monoclinic ScClI2 (C2/m, No. 12), S_I center, 25% S-doped by r2SCAN+D3(BJ) → unit-cell parameter a 6.792 Å, cell length b 11.79 Å, lattice constant c 6.907 Å, average distance from the dopant site to its 2 nearest neighbors 2.424 Å, ΔV/V (per-atom volumes) -13.94 %
rhombohedral LaYSbTe (R3m, No. 160), Bi_Sb center, 1 of 7 replaced by r2SCAN meta-GGA → unit-cell parameter a 4.497 Å, lattice constant c 22.12 Å, average distance from the dopant site to its 6 nearest neighbors 3.185 Å, ΔV/V (per-atom volumes) 0.363 %